formula & symmetry & functional & remark & result \\
\hline
KLaTiS4 & P21/m & r2SCAN+rVV10 & - & electron effective mass along [010] 1.3 m_e; electron effective mass along a direction 2° from [001] 2.1 m_e; m$_{e}$* at 2° from the (100) plane normal 15 m_e \\
RhPd$_{2}$Pt$_{6}$ & C2/m & r²SCAN & - & plasma frequency ω$_{p}$ 7.02 eV; square root of the mean-square Fermi velocity 4.98 ×10⁵ m/s; λ × ρ$_{0}$ 5.53 ×10⁻¹⁶ Ω m²; lowest free-carrier plasma energy 6.54 eV; largest principal plasma frequency 7.33 eV; ρλ along the most favorable axis 5.02 ×10⁻¹⁶ Ω m² \\
Tl$_{2}$Ca$_{2}$O$_{5}$ & Cmc2$_{1}$ & HSE & - & computed band gap E$_{g}$ 2.08 eV \\
Sc$_{6}$BiAs$_{3}$P$_{2}$ & C2/m & HSE & - & computed band gap E$_{g}$ 0.00 eV \\
CrFeAs$_{2}$ & Pnnm & r²SCAN & - & ρλ along the worst axis 28.9 ×10⁻¹⁶ Ω m²; degree of transport spin polarisation 43 % \\
HgP$_{2}$ & R3m & r2SCAN+rVV10 shifted to the HSE06 gap & - & ordinary-ray index of refraction at a wavelength of 589 nm 3.40; refractive index along the c axis at 589 nm 3.33 \\
K$_{2}$PbS$_{2}$ & P2$_{1}$/c & r2SCAN+rVV10 & - & m$_{h}$* (∥ b) 1.8 m_e; hole effective mass at 2 degrees from the crystallographic c direction 1.9 m_e; m* of holes at 2° from the normal to (100) 6.9 m_e \\
MnOF & Imma & r2SCAN+U & - & Mn 3d PDOS per atom integrated over occupied states 4.9; band center ε_3d − E$_{VBM}$ of occupied Mn states -2.93 eV; O 2p PDOS per atom integrated over occupied states 5.0; band center ε_2p − E$_{VBM}$ of occupied O states -2.65 eV; F 2p PDOS per atom integrated over occupied states 5.7; band center ε_2p − E$_{VBM}$ of occupied F states -3.99 eV \\
BaMg$_{2}$Ag$_{2}$Sn$_{2}$ & R-3m & r²SCAN & - & ρλ along the worst axis 43.3 ×10⁻¹⁶ Ω m² \\
LiPuBi & P63/mmc & HSE & - & computed band gap E$_{g}$ 0.00 eV \\
La$_{2}$IrPd$_{3}$Al$_{4}$ & P-4m2 & r²SCAN & metallic, and in good metals electrons carry most of the heat & K/μ 4.26; longitudinal speed of sound 4.33 km/s; transverse sound velocity 1.83 km/s; average elastic wave velocity v$_{m}$ 2.07 km/s; θ$_{D}$ 229 K; minimum lattice thermal conductivity 0.62 W/m·K \\
Sr$_{3}$Cu$_{2}$Fe$_{2}$O$_{5}$Se$_{2}$ & I4/mmm & r²SCAN & - & m$_{h}$* (ab plane) 0.70 m_e \\
ZrAl$_{5}$ & Cmmm & r²SCAN & elastically unstable & elastic stiffness constant C$_{11}$ 141 GPa; elastic stiffness constant C$_{12}$ 84.2 GPa; elastic stiffness constant C$_{13}$ 88.2 GPa; elastic stiffness constant C$_{22}$ 134 GPa; elastic stiffness constant C$_{23}$ 64.4 GPa; elastic stiffness constant C$_{33}$ 167 GPa \\
LaRuAl$_{3}$ & P6$_{3}$/mmc & r²SCAN & - & modulus of rigidity (G) 58.6 GPa; E 145 GPa; transverse contraction ratio 0.24; density ρ 5.23 g/cc; modulus of hydrostatic compression 92.3 GPa; universal elastic anisotropy (A$_{U}$) 0.19 \\
GdCd$_{3}$ & P6$_{3}$/mmc & r²SCAN & - & ρλ along the worst axis 19.3 ×10⁻¹⁶ Ω m² \\
Hf2Pt3 & I4/mmm & r²SCAN & - & D(E$_{F}$) 0.40 per eV per atom \\
Ti$_{6}$Si$_{2}$P & P-62m & r²SCAN & - & elastic stiffness constant C$_{11}$ 290 GPa; elastic stiffness constant C$_{12}$ 92.9 GPa; elastic stiffness constant C$_{13}$ 104 GPa; elastic stiffness constant C$_{33}$ 220 GPa; elastic stiffness constant C$_{44}$ 107 GPa \\
Mg8Ga2Ge & C2/m & r²SCAN & - & reflectivity (450 nm) 72 %; reflectivity (550 nm) 70 %; reflectivity (633 nm) 69 %; reflectivity (650 nm) 69 % \\
Mg$_{7}$Ga$_{4}$ & P-6m2 & r²SCAN & - & reflectivity (450 nm) 75 %; reflectivity (550 nm) 76 %; reflectivity (633 nm) 72 %; reflectivity (650 nm) 71 % \\
Co$_{2}$CuGa$_{3}$ & P4/mmm & r²SCAN & - & net spin moment 0.00 Bohr magnetons per atom \\
C$_{14}$H$_{20}$N$_{2}$O$_{2}$S & P2$_{1}$ & r2SCAN+rVV10 & - & computed smallest direct band-gap energy E$_{g}$,dir 4.09 eV \\
K$_{2}$SrPbO$_{4}$ & P2/m & r²SCAN & - & K 3p PDOS per atom integrated over occupied states 6.0; band center ε_3p − E$_{VBM}$ of occupied K states -12.21 eV; Pb 6s PDOS per atom integrated over occupied states 1.1; band center ε_6s − E$_{VBM}$ of occupied Pb states -6.25 eV; Pb 6p PDOS per atom integrated over occupied states 1.0; band center ε_6p − E$_{VBM}$ of occupied Pb states -2.42 eV \\
Cu$_{3}$Ti$_{2}$Nb$_{2}$O$_{12}$ & C2/m & r²SCAN & - & m$_{e}$* at 8° from the (100) plane normal 1.3 m_e; electron effective mass along [010] 1.7 m_e; electron effective mass along a direction 8° from [001] 2.0 m_e \\
Co$_{2}$AuSn$_{4}$ & R-3m & r²SCAN & - & ħω_p (intraband, unscreened) 4.96 eV; lowest of the three principal unscreened plasma energies 3.15 eV; lowest plasmon energy 14.70 eV; solar absorptance of an opaque sample 43 %; T$_{lum}$ (film thickness 10 nm) 21 %; hyperbolic bandwidth 0.00 eV \\